With transition-state theory on r2SCAN+rVV10 (no better than guessing on published processes), we obtain for the initial uptake of Mo(CO)6 with no inhibitor on bare Mo(110) versus hydroxylated monoclinic ZrO2(-111), with 4.5 bridging OH per nm² (precursor at 10 Pa) (remark: this method missed its lab check on sticking probabilities; first steps on ideal surfaces, not a film's selectivity; the limits are for a further step that takes 1 s or no time; this approach missed its lab check on selectivity; uptake on Mo(110) may be too high) a minimum log10 ratio of the uptake rate on Mo(110) to that on ZrO₂ at 150 °C of 6.6, a minimum log10 ratio of the uptake rate on Mo(110) to that on ZrO₂ at 250 °C of 6.2, a minimum log10 ratio of the uptake rate on Mo(110) to that on ZrO₂ at 350 °C of 5.9, an orders of magnitude by which uptake on Mo(110) is faster than on ZrO₂ at 150 °C, upper limit of 9.2, an orders of magnitude by which uptake on Mo(110) is faster than on ZrO₂ at 250 °C, upper limit of 8.3 and an orders of magnitude by which uptake on Mo(110) is faster than on ZrO₂ at 350 °C, upper limit of 7.7.